PBEsol+D3(BJ) predicts that Rb3I2ClF6 [C2/m] (remark: doubtful: it includes the strain energy of another functional's geometry) has an enthalpy of mixing ΔH<sub>mix</sub> from the R-3m end members RbClF<sub>2</sub> and RbIF<sub>2</sub> of 3.618 meV/atom.